[r2SCAN+rVV10] Rb2C10Te3 [P2/m]: volume per atom = 20.4 Å3/atom
[DFT-r2SCAN] TbAu2TlAs2 [P63/mmc]: enthalpy of formation = -0.60 eV per atom
[r2SCAN+rVV10] wurtzite zinc telluride [P63mc, #186]: ρ = 5.70 g/cm3, energy above the convex hull of competing phases = 6 meV per atom, crystal binding energy relative to isolated atoms = 2.62 eV per atom; vs experimental value: ZnTe (F-43m): cohesive energy 107 kcal/mol, or 2.32 eV per atom; ZnTe (cubic, F-43m): density 5.636 g/cm³ (single crystal, 298 K)
[r2SCAN+rVV10] rhombohedral HgSnF6 [R-3, #148], (01-12) facet: ionization potential (IP) = 9.76 eV
[HSE06+D3] tetragonal RbMgAs [P4/nmm, #129]: theoretical E_gap = 2.15 eV
[the study of a defect (r2SCAN, against HSE06's band edges)] monoclinic K4Cu2Te2S [C2/c, #15], point defect Ni_{Cu}: defect formation enthalpy at mid-gap EF under the growth conditions most favourable to the defect = 0.84 eV
[r2SCAN+rVV10] La4Te3 [I-43d], (110) surface: surface energy per unit area = 0.94 J/m²
[DFT-HSE06] monoclinic Sr2HfZrO6 [P21/c, #14]: theoretical E_gap = 5.57 eV
[DFT-r2SCAN] cubic VMn3Co4 [Im-3m, #229]: vF (rms) = 4.16 10⁵ m/s, plasma frequency along the a axis = 3.26 eV, b-axis plasma energy ħω_p = 3.26 eV, plasma energy along the c direction = 3.26 eV
[DFT-r2SCAN] hexagonal La5NiBi3 [P-62m, #189], (10-10) facet: WF = 3.56 eV
[r2SCAN+U+rVV10] monoclinic Co3Mn4O14 [C2, #5]: volume per atom = 10.6 Å3/atom
[r2SCAN+rVV10] Na2BiInS4 [P2/c]: G = 31 GPa, Young's modulus = 78 GPa
[r2SCAN+rVV10] ScOF [P4/mmm]: bulk modulus = 167 GPa
[r2SCAN+rVV10] rhombohedral CuAsS2 [R-3, #148]: enthalpy of formation = -0.17 eV per atom
[r2SCAN+U+rVV10] triclinic Co2TiSi4O12 [P-1, #2]: theoretical direct band gap = 2.32 eV
[DFT-r2SCAN] rhombohedral CaNd6N7 [R-3, #148] (remark: 4f levels left out): theoretical E_gap = 0.00 eV
[DFT-r2SCAN] tetragonal Rh2NbGa [I4/mmm, #139], (112) facet: DFT-r2SCAN adsorption energy of atomic hydrogen = -0.59 eV
[DFT-r2SCAN] NiInAlBr6 [P21/m] (remark: the magnetic order is undecided): net spin moment = 0.22 Bohr magnetons per atom
[r2SCAN+rVV10] monoclinic Cs6Tl2YTe4F23 [P2/m, #10]: G = 7 GPa, Young's modulus = 19 GPa
[DFT-r2SCAN] trigonal Hf4N [P-3m1, #164], (01-12) facet: WF = 3.86 eV
[r2SCAN+rVV10] orthorhombic Cs2MgHg2S4 [Ibam, #72]: G = 14 GPa, Young's modulus = 36 GPa
[DFT-r2SCAN] monoclinic Ba4Ta2Se9 [C2/c, #15], point defect V_{Ta} (q = 0), Ta-rich: formation enthalpy = 4.49 eV
[DFT-r2SCAN] monoclinic KNa11BiNb3O16 [C2, #5]: volume per atom = 12.8 Å3/atom
[DFT-r2SCAN] hexagonal Hf4Zr5N10 [P63/mmc, #194]: ρ = 9.50 g/cm3, energy above the convex hull of competing phases = 92 meV per atom, crystal binding energy relative to isolated atoms = 7.19 eV per atom, N(EF) = 0.17 per eV per atom
[r2SCAN+rVV10] tetragonal KRh2Sb2 [I4/mmm, #139]: net spin moment = 0.00 Bohr magnetons per atom
[DFT-r2SCAN] tetragonal YZr2N3 [I4/mmm, #139]: ρ = 6.77 g/cm3, energy above the convex hull of competing phases = 46 meV per atom, crystal binding energy relative to isolated atoms = 6.90 eV per atom, N(EF) = 0.25 per eV per atom
[DFT-r2SCAN] monoclinic CsCo20As6 [Cm, #8]: enthalpy of formation = 0.03 eV per atom
[DFT-r2SCAN] tetragonal Ta3Co2Ni4 [I4/mmm, #139]: volume per atom = 13.0 Å3/atom
[DFT-r2SCAN] monoclinic MgWN2 [P21/m, #11]: G = 144 GPa, Young's modulus = 362 GPa
[DFT-r2SCAN] triclinic Cu6RhO8 [P-1, #2]: ρ = 6.39 g/cm3, energy above the convex hull of competing phases = 81 meV per atom, crystal binding energy relative to isolated atoms = 4.16 eV per atom, N(EF) = 0.30 per eV per atom
[DFT-r2SCAN] cubic LiMnPd2 [Fm-3m, #225] (remark: the magnetic order is undecided): largest atom-resolved magnetic moment = 4.12 Bohr magnetons, saturation magnetisation μ_0M_s = 0.96 T, modulus of the electron spin polarization P(EF) = 5 %, E(lowest non-FM order) − E(FM) = 4 meV per magnetic atom
[r2SCANh] Ca2SnAsS6O24 [R3]: theoretical direct band gap = 2.70 eV, theoretical band-gap energy (incl. SOC) = 2.63 eV, ρ = 2.91 g/cm3, energy above the convex hull of competing phases = 24 meV per atom